Computed values

Q: What does DFT-PBEsol give for S substituting for Al at the coincidence interface of Al3Sc(111) with N-terminated wurtzite AlN(000-1) (one solute atom per 1.16 nm², matched at 4:13 surface cells, rotated by 13.9°, AlN strained by 3.2% and 3.2%) (remark: not checked against measurements; an idealized interface, with no sites tried inside the AlN; the solute relaxes over 1 Å off that site)?
A: The E_seg at the most stable segregation site, relative to a substitutional site in bulk Al3Sc (negative if bound) is -1.72 eV.

Q: What does DFT (r2SCAN) give for Mo in place of an interfacial Al atom in the Al3Sc(111)/Ru(0001) coincidence cell (solute replacing Al at its most open site, area per solute 0.87 nm², 3:13 surface unit-cell matching, misorientation 16.1°, Ru ε = 2.7% / 2.7%) (remark: not checked against measurements; an idealized interface, with no sites tried inside the Ru)?
A: The segregation energy E_seg (zero: solute substituting in bulk Al3Sc, negative: bound) is 0.12 eV.

Q: What does DFT (r2SCAN) give for Co in place of an interfacial Al atom in the Al3Sc(111)/Ti(0001) coincidence cell (Al site, d = 3.6 Å from interface, 0.87 nm²/solute atom, surface cells 1:4, twist θ = 0°, ε(Ti) = -1.6% and -1.6%) (remark: not checked against measurements; an idealized interface, with no sites tried inside the Ti)?
A: The segregation energy E_seg (zero: solute substituting in bulk Al3Sc, negative: bound) is 0.15 eV.

Q: What does DFT (r2SCAN) give for Co substituting for Sc at the Σ11 (113)[1-10] symmetric tilt grain boundary in L12 Al3Sc (substituting for Sc 1.5 Å from the boundary plane, one solute atom per 1.11 nm²) (remark: not checked against measurements)?
A: The segregation energy E_seg (zero: solute substituting in bulk Al3Sc, negative: bound) is -1.11 eV.

Q: What does DFT (r2SCAN) give for Cu-for-Al substitution at the Al3Sc(111)‖3C-SiC(111) (Si-terminated) coincidence interface (substituting for Al 1.3 Å from the interface plane, one solute atom per 1.16 nm², matched at 4:13 surface cells, rotated by 13.9°, SiC strained by 4.1% and 4.1%) (remark: not checked against measurements; an idealized interface, with no sites tried inside the SiC)?
A: The segregation energy E_seg (zero: solute substituting in bulk Al3Sc, negative: bound) is 0.00 eV.

Task: estimate the r2SCAN+rVV10 result for Cu substituting for Al at the coincidence interface of Al3Sc(111) with two sheets of graphene (one solute atom per 0.87 nm², matched at 3:16 surface cells, rotated by 30°, graphene strained by 1.8% and 1.8%) (remark: not checked against measurements; an idealized interface, with no sites tried inside the graphene).
Answer: E_seg at the most stable segregation site, relative to a substitutional site in bulk Al3Sc (negative if bound) 0.45 eV

Task: estimate the DFT (r2SCAN) result for Al3Sc(111)/SiO2(0001) coincidence interface (α-quartz, O-terminated), Co on Sc site (substituting for Sc 3.1 Å from the interface plane, one solute atom per 0.87 nm², matched at 3:4 surface cells, rotated by 30°, SiO2 strained by 1.7% and 1.7%) (remark: not checked against measurements; an idealized interface, with no sites tried inside the SiO2; the partner has distorted; a lower structure may exist).
Answer: segregation energy E_seg (zero: solute substituting in bulk Al3Sc, negative: bound) -0.46 eV